DFT results

1. monoclinic KCrV2O7 (P2/c): r2SCAN+U density ρ 3.84 g/cm³, ΔE vs. competing phases 2 meV atom⁻¹
2. monoclinic Hf6Rh3Au4Sn7 (C2): r²SCAN average volume per atom 22.5 Å³ per atom
3. rocksalt TiN: r²SCAN shear elastic modulus 202 GPa, modulus of elasticity 495 GPa; vs measured: shear modulus 192 GPa (cubic), Young's modulus 340 GPa
4. SrGe2 (P6/mmm): r²SCAN density ρ 5.02 g/cm³, ΔE vs. competing phases 93 meV atom⁻¹, energy of cohesion 3.66 eV/atom, D(EF) 0.42 per eV per atom
5. BaAg2SiSe4 (I-42m): HSEsol average volume per atom 25.4 Å³ per atom
6. monoclinic CuMnF4 (P2/c): r2SCAN+U density ρ 4.03 g/cm³, ΔE vs. competing phases 48 meV atom⁻¹
7. Gd2Au (Pnma): r²SCAN average volume per atom 27.1 Å³ per atom
8. cubic KTl2AlF6 (Fm-3m): GLLB-SC calculated minimum direct gap minus fundamental gap from GLLB-SC 0.00 eV